Calculated properties

[DFT-r2SCAN] Ca₂Pd₄GeSi (P3̄m1): absorption of a small sphere in water (400 to 700 nm) = 35 μm²/μm³, absorption of a small sphere in water (700 to 1350 nm) = 4.5 μm²/μm³
[DFT-r2SCAN] Sc₂Pt₂Zn₁₅ (R3̄m): absorption of a small sphere in water (400 to 700 nm) = 16 μm²/μm³, absorption of a small sphere in water (700 to 1350 nm) = 4.0 μm²/μm³
[DFT-r2SCAN] La₃CuGa₃Ge₂ (P6̄2m): absorption of a small sphere in water (400 to 700 nm) = 12 μm²/μm³, absorption of a small sphere in water (700 to 1350 nm) = 4.0 μm²/μm³
[r2SCAN+rVV10] TlPdTe (C2/m): absorption of a small sphere in water (400 to 700 nm) = 15 μm²/μm³, absorption of a small sphere in water (700 to 1350 nm) = 3.7 μm²/μm³
[DFT-r2SCAN] PdAuAl4 (P4/mmm): absorption of a small sphere in water (400 to 700 nm) = 32 μm²/μm³, absorption of a small sphere in water (700 to 1350 nm) = 1.2 μm²/μm³
[DFT-r2SCAN] LaNiRh (P6̄m2): absorption of a small sphere in water (400 to 700 nm) = 11 μm²/μm³, absorption of a small sphere in water (700 to 1350 nm) = 3.1 μm²/μm³
[r2SCAN+rVV10] Ba₂BiAs₂ (Immm): absorption of a small sphere in water (400 to 700 nm) = 15 μm²/μm³, absorption of a small sphere in water (700 to 1350 nm) = 4.4 μm²/μm³
[DFT-r2SCAN] YPt₆Cu₆ (Immm): absorption of a small sphere in water (400 to 700 nm) = 15 μm²/μm³, absorption of a small sphere in water (700 to 1350 nm) = 4.3 μm²/μm³
[DFT-r2SCAN] Zr2Co2Ag (P4/mbm): absorption of a small sphere in water (400 to 700 nm) = 13 μm²/μm³, absorption of a small sphere in water (700 to 1350 nm) = 4.3 μm²/μm³
[DFT-r2SCAN] ZrIr₄Ga₃ (P4/mmm): absorption of a small sphere in water (400 to 700 nm) = 11 μm²/μm³, absorption of a small sphere in water (700 to 1350 nm) = 5.5 μm²/μm³
[DFT-r2SCAN] Ba4AuN (Cmcm): absorption of a small sphere in water (400 to 700 nm) = 27 μm²/μm³, absorption of a small sphere in water (700 to 1350 nm) = 17 μm²/μm³
[DFT-r2SCAN] HfZrMoPd (F4̄3m): absorption of a small sphere in water (400 to 700 nm) = 15 μm²/μm³, absorption of a small sphere in water (700 to 1350 nm) = 3.2 μm²/μm³
[r2SCAN+rVV10] Ag₂CuSbSe₄ (I4̄2m): absorption of a small sphere in water (400 to 700 nm) = 9.7 μm²/μm³, absorption of a small sphere in water (700 to 1350 nm) = 8.2 μm²/μm³
[DFT-r2SCAN] ScZr₂Ru₅Si₂ (P4/mbm): absorption of a small sphere in water (400 to 700 nm) = 10 μm²/μm³, absorption of a small sphere in water (700 to 1350 nm) = 3.3 μm²/μm³
[DFT-r2SCAN] Hf2N (P42/mnm): absorption of a small sphere in water (400 to 700 nm) = 18 μm²/μm³, absorption of a small sphere in water (700 to 1350 nm) = 7.4 μm²/μm³
[DFT-r2SCAN] YIr₃Ge₂ (P6/mmm): absorption of a small sphere in water (400 to 700 nm) = 20 μm²/μm³, absorption of a small sphere in water (700 to 1350 nm) = 2.8 μm²/μm³
[DFT-r2SCAN] YIrB4 (I4/mmm): absorption of a small sphere in water (400 to 700 nm) = 11 μm²/μm³, absorption of a small sphere in water (700 to 1350 nm) = 5.1 μm²/μm³
[DFT-r2SCAN] Ag₃As (I4/mmm): absorption of a small sphere in water (400 to 700 nm) = 18 μm²/μm³, absorption of a small sphere in water (700 to 1350 nm) = 6.1 μm²/μm³
[DFT-r2SCAN] YMgInAl (Pmmm): absorption of a small sphere in water (400 to 700 nm) = 13 μm²/μm³, absorption of a small sphere in water (700 to 1350 nm) = 5.1 μm²/μm³
[DFT-r2SCAN] CuPdSe₂ (P1̄): absorption of a small sphere in water (400 to 700 nm) = 19 μm²/μm³, absorption of a small sphere in water (700 to 1350 nm) = 6.5 μm²/μm³
[r2SCAN+rVV10] Y₄SnSe₂S (Imma): absorption of a small sphere in water (400 to 700 nm) = 19 μm²/μm³, absorption of a small sphere in water (700 to 1350 nm) = 15 μm²/μm³
[DFT-r2SCAN] KTl₃(CO₃)₄ (R32): absorption of a small sphere in water (400 to 700 nm) = 8.9 μm²/μm³, absorption of a small sphere in water (700 to 1350 nm) = 10 μm²/μm³
[DFT-r2SCAN] Zr₂Au₃Zn₃ (R3m): absorption of a small sphere in water (400 to 700 nm) = 14 μm²/μm³, absorption of a small sphere in water (700 to 1350 nm) = 5.3 μm²/μm³
[DFT-r2SCAN] Fe5Ni (Cmmm): absorption of a small sphere in water (400 to 700 nm) = 16 μm²/μm³, absorption of a small sphere in water (700 to 1350 nm) = 5.2 μm²/μm³
[DFT-r2SCAN] RuRh₂Pt (I4̄m2): absorption of a small sphere in water (400 to 700 nm) = 6.4 μm²/μm³, absorption of a small sphere in water (700 to 1350 nm) = 1.5 μm²/μm³
[DFT-r2SCAN] CaRuIn₄ (Pmma): absorption of a small sphere in water (400 to 700 nm) = 13 μm²/μm³, absorption of a small sphere in water (700 to 1350 nm) = 4.3 μm²/μm³
[DFT-r2SCAN] SrNi₂Ge (P6₃/mmc): absorption of a small sphere in water (400 to 700 nm) = 28 μm²/μm³, absorption of a small sphere in water (700 to 1350 nm) = 6.8 μm²/μm³
[DFT-r2SCAN] ordered Sr₀.₅Ca₀.₅Pd₂ (F4̄3m): absorption of a small sphere in water (400 to 700 nm) = 21 μm²/μm³, absorption of a small sphere in water (700 to 1350 nm) = 4.5 μm²/μm³
[DFT-r2SCAN] Ti₃RhN (Pm3̄m): absorption of a small sphere in water (400 to 700 nm) = 12 μm²/μm³, absorption of a small sphere in water (700 to 1350 nm) = 5.6 μm²/μm³
[DFT-r2SCAN] Hf5Nb (P-62m): absorption of a small sphere in water (400 to 700 nm) = 12 μm²/μm³, absorption of a small sphere in water (700 to 1350 nm) = 3.9 μm²/μm³
[DFT-r2SCAN] Pd₂AgZn₅ (I4/mmm): absorption of a small sphere in water (400 to 700 nm) = 30 μm²/μm³, absorption of a small sphere in water (700 to 1350 nm) = 1.7 μm²/μm³
[DFT-r2SCAN] TaVW2 (F-43m): absorption of a small sphere in water (400 to 700 nm) = 12 μm²/μm³, absorption of a small sphere in water (700 to 1350 nm) = 5.3 μm²/μm³